Computed values

- Sr₂Lu₂O₅ (strontium lutetium oxide) (P4/mmm, #123): GGA-PBEsol formation enthalpy -3.10 eV atom⁻¹
- Li₂MgS₂Se₂Si (C2, #5): LDA formation enthalpy -1.17 eV atom⁻¹
- TiCu2Al (Fm-3m): LDA formation enthalpy -0.34 eV atom⁻¹
- MoPt3Si5 (P3m1): LDA (remark: doubtful: it includes the strain energy of another functional's geometry) formation enthalpy -0.37 eV atom⁻¹
- ScBi (Pm-3m): RPA@r2SCAN formation enthalpy -0.48 eV atom⁻¹
- Na-Ba-Hg-Bi compound NaBaHgBi (F-43m, #216): r²SCAN formation enthalpy -0.75 eV atom⁻¹
- Ba-Ag-Al compound Ba₂AgAl (R3m, #160): r²SCAN formation enthalpy -0.22 eV atom⁻¹
- TiRuRhIn (F-43m): MS1 formation enthalpy -0.67 eV atom⁻¹